Computed values

tetragonal Ti$_2$Rh$_9$Pd [P4/mmm] by r2SCAN -> real permittivity ε′ at 633 nm -14, imaginary part of the dielectric function at 633 nm 42
Zr2Nb4Ga3C3 [C2/c] by r2SCAN -> atomic volume 15.1 Å3/atom
monoclinic (NH$_4$)$_3$Al$_2$(PO$_4$)$_3$ [C2/c] by r2SCAN -> density-of-states mass of conduction electrons 0.50 m₀, effective conduction band density of states (300 K) 8.9e+18 per cm³, energy separation to the next conduction band 1.87 eV, effective mass of holes 13 m₀, valence-band density-of-states effective mass 14 m₀, hole effective density of states (Nv) at 300 K 1.3e+21 per cm³
Ba2Ag2Zn [C2/m] by r2SCAN -> 46 component of the elastic stiffness tensor in Voigt notation 0.7 GPa